Formula, Symmetry, Case, Functional, Remark, Result, lab value
ordered Ga0.375Al0.625As0.75Sb0.25, "Cm, no. 8", "substitutional tellurium on the antimony site (TeSb) (next to 3 Al and 1 Ga), 1/6 substitution", r²SCAN, -, lattice parameter along the a axis 7.128 Å; b 4.114 Å; c lattice constant 26.93 Å; mean distance between the dopant and its 4 nearest neighbours 2.704 Å; relative change in volume per atom 0.778 %, -
Ca4Mg, "Cc, no. 9", "neutral interstitial nitrogen atom (N_i), 30-atom supercell", r²SCAN, -, DOS within ~0.4 eV of EF 0.954 states/eV per atom, -
Mg4IrZn, "I4/mcm, no. 140", "substitutional copper on the iridium site (CuIr), 1/8 substitution", HSE, -, substitutional energy 1.39 eV, -
PbZrO3, Pbam, "Sb substituting for Pb (8-fold site), 1 in 8", r²SCAN, -, substitutional energy 2.23 eV, -
Ti3PdNi3P4, "Pm, no. 6", -, r²SCAN, -, mean bond length at the Ti site for 11-fold coordination 2.684 Å, -
BaSbH, "P1, no. 1", -, HSE, -, calculated maximum bandgap in the neighbourhood of the Fermi energy 1.014 eV; calculated occupied-unoccupied gap 1.014 eV, -
CdI2-type silicon disulfide, "P-3m1, no. 164", "substitutional iron on the silicon site (FeSi), 1/9 substitution", vdW-DF-cx, doubtful, calculated maximum bandgap in the neighbourhood of the Fermi energy 0.749 eV, -
Pd2TeSe6, "P-31m, no. 162", -, GGA-PBEsol, doubtful: it relaxed to a cell whose proportions differ from the given one's by over 8%, lowest zone-centre optic mode frequency (negative when imaginary) 61.62 cm^-1, -
Cu3Sn, "P63/mmc, no. 194", "substitutional lead on the copper site (PbCu), 1/18 substitution", SevenNet-l3i5 (machine-learned potential), -, substitutional energy 1.38 eV, -
BaSr2Mg2In2, R-3m, "(11-20) surface, 10.4 Å film", HSE, doubtful: it includes the strain energy of another functional's geometry, γ_surf 0.63 J m-2, -
Pt, Fm-3m, "(311) surface, 4.7 Å film", r²SCAN, -, γ_surf 1.90 J m-2, Pt (Fm-3m): mean surface energy 2.28 J/m² (solid at melting point)
alpha-Ga2O3, R-3c, "(0001) surface, 6.7 Å film", r²SCAN, -, IP 7.26 eV, -